Computed values

r²SCAN run on Si3Ge (P-4m2) with a substitutional N concentration of 2.5×10²⁰/cm³ (0.694% of Si lattice sites), ordered alloy, periodic array of neutral dopants, site beside 4 Si, at the undoped r2SCAN lattice, a competing form, site symmetry -42m (remark: not checked against measurements) finished: energy relative to the preferred form with site symmetry m = 0.33 eV, avg. NN bond length at the N atom = 2.037 Å, off-centre displacement of nitrogen = 0.00 Å
r²SCAN run on monoclinic β-Ga2O3 (C2/m) with 1.67% of the Ga atoms replaced by Pb (6.3×10²⁰ cm⁻³), periodic array of neutral dopants, site beside 6 O, at the undoped r2SCAN lattice, a competing form, moved to the site beside 4 O, site symmetry m (remark: not checked against measurements) finished: energy relative to the preferred form with site symmetry m = 0.19 eV, avg. NN bond length at the Pb atom = 2.131 Å, distance from Pb to its closest neighboring atom = 2.119 Å, largest first-shell Pb–neighbor separation = 2.152 Å, off-centre displacement of lead = 0.03 Å, net magnetic moment per dopant = 1 μ_B
r²SCAN run on Se-doped 4H-SiC (P6₃mc, 1.56% of C sites substituted, 7.6×10²⁰ cm⁻³), periodic array of neutral dopants, site beside 4 Si (hexagonal), at the undoped r2SCAN lattice, second-lowest competing form, moved to the site beside 4 Si (quasi-cubic), site symmetry m (remark: not checked against measurements) finished: energy relative to the preferred form with site symmetry m = 0.22 eV, avg. NN bond length at the Se atom = 2.298 Å, distance from Se to its closest neighboring atom = 2.240 Å, largest first-shell Se–neighbor separation = 2.468 Å, off-centre displacement of selenium = 0.12 Å
r²SCAN run on β-phase Ga2O3 (C2/m) at a doping level of 1.6×10²¹ cm⁻³ (Lu substituting for 4.17% of the Ga atoms), periodic array of neutral dopants, site beside 6 O, at the undoped r2SCAN lattice, a competing form, moved to the site beside 4 O, site symmetry m (remark: not checked against measurements) finished: energy relative to the preferred form with site symmetry m = 0.95 eV, avg. NN bond length at the Lu atom = 2.019 Å, distance from Lu to its closest neighboring atom = 2.003 Å, largest first-shell Lu–neighbor separation = 2.040 Å, off-centre displacement of lutetium = 0.13 Å
r²SCAN run on heavily silicon-doped AlN (P63mc, 2.78% of the aluminum replaced, 1.3×10²¹ dopant atoms/cm³), periodic array of neutral dopants, at the undoped r2SCAN lattice, a competing form, site symmetry 3m (remark: not checked against measurements) finished: energy relative to the preferred form with site symmetry m = 0.15 eV, avg. NN bond length at the Si atom = 1.783 Å, distance from Si to its closest neighboring atom = 1.782 Å, largest first-shell Si–neighbor separation = 1.785 Å, off-centre displacement of silicon = 0.01 Å
r²SCAN run on 4H-SiC (P63mc) with O on 6.25% of the C sites (3.0×10²¹ cm⁻³), periodic array of neutral dopants, site beside 4 Si (hexagonal), at the undoped r2SCAN lattice, lowest competing form, moved to the site beside 4 Si (quasi-cubic), site symmetry m (remark: not checked against measurements) finished: energy relative to the preferred form with site symmetry m = 0.21 eV, avg. NN bond length at the O atom = 2.143 Å, distance from O to its closest neighboring atom = 1.717 Å, largest first-shell O–neighbor separation = 2.605 Å, off-centre displacement of oxygen = 0.21 Å